Simulation summary

We ran r2SCAN+rVV10 on the reaction Hf-N + H2O → Hf-OH + H-N of one molecule with one Hf-N bond in a-Hf$_2$Si$_2$O$_5$N$_2$ (at one 2.17 Å bond picked as typical, with the attacked Hf bonded to 3 N and 5 O, and the leaving N to 1 Si and 3 Hf at angles of 90°, 109° and 125° to the bond, before the molecule comes) (remark: a learned potential made the glass) and found that its Bader atomic charge Q of the attacked hafnium centre is 2.52 e and its leaving N Bader charge is -1.97 e.

We ran r2SCAN+rVV10 on the reaction Hf-O + HF → Hf-F + H-O of one molecule with one Hf-O bond in amorphous HfO2 (at one 2.25 Å bond picked as typical, with the attacked Hf bonded to 7 O, and the leaving O to 4 Hf at angles of 94°, 102° and 125° to the bond, in the product) (remark: a learned potential made the glass; other bonds change too; the molecule splits at another bond first) and found that its Bader atomic charge Q of the attacked hafnium centre is 2.64 e, its leaving O Bader charge is -1.37 e, its Bader charge of the fluorine from the molecule is -0.78 e and its Bader charge of the transferred hydrogen is 0.63 e.

We ran r2SCAN+rVV10 on the reaction Hf-O + NH3 → Hf-NH2 + H-O of one molecule with one Hf-O bond in amorphous HfSiO4 (at one 2.07 Å bond picked as typical, with the attacked Hf bonded to 6 O, and the leaving O to 1 Si and 2 Hf at angles of 100° and 141° to the bond, with the molecule beside it, before it reacts) (remark: a learned potential made the glass) and found that its Bader atomic charge Q of the attacked hafnium centre is 2.68 e, its leaving O Bader charge is -1.44 e, its Bader charge of the nitrogen from the molecule is -1.28 e and its Bader charge of the transferred hydrogen is 0.48 e.

We ran r2SCAN+rVV10 on the reaction Hf-O + H2O → Hf-OH + H-O of one molecule with one Hf-O bond in a-HfAl$_2$O$_5$ (at one 2 Å bond picked as typical, with the attacked Hf bonded to 7 O, and the leaving O to 1 Al and 2 Hf at angles of 103° and 121° to the bond, before the molecule comes) (remark: a learned potential made the glass) and found that its Bader atomic charge Q of the attacked hafnium centre is 2.61 e and its leaving O Bader charge is -1.42 e.